Computed values

Task: estimate the r2SCAN result for Re at the Σ5 (310)[001] symmetric tilt grain boundary in fcc Cu (one solute atom per 0.81 nm²) (remark: this method missed its lab check).
Answer: segregation energy from a substitutional site in bulk Cu (negative if bound) (most stable site) -0.39 eV